Simulation summary

r2SCAN+U predicts that Li7Co3O10 (No. 2) has a net spin moment of 0.00 Bohr magnetons per atom.
DFT (r2SCAN) gives hexagonal ScH3 (No. 194) a net spin moment of 0.00 Bohr magnetons per atom.
r2SCAN+U predicts that CoCr4O10 (No. 136) has a net spin moment of 0.47 Bohr magnetons per atom.
r2SCAN+rVV10 predicts that Mg2HfO4 (Imma) has a crystal density of 5.95 g/cm3, an energy relative to competing phases of 80 meV per atom and a cohesive energy (E_coh) of 6.41 eV/atom.
DFT (r2SCAN) predicts that low-temperature Na2Ti3Cl8 has a maximum on-site magnetic moment of 1.11 μ_B, a volume magnetization μ_0M of 0.00 T and an energy change from FM to the most stable non-FM ordering of -46 meV per magnetic atom.
the RPA on formation and cohesion (on PBEsol's orbitals) gives YPtGe (No. 36) a formation energy in the random phase approximation of -1.16 eV/atom.
DFT (r2SCAN) predicts that NiMn(CN)2 (R-3m) has a mean atomic volume of 11.9 Å^3/atom.
DFT (r2SCAN) gives LiCaFeF6 (No. 102) a crystal density of 3.19 g/cm3, an energy relative to competing phases of 39 meV per atom and a cohesive energy (E_coh) of 4.76 eV/atom.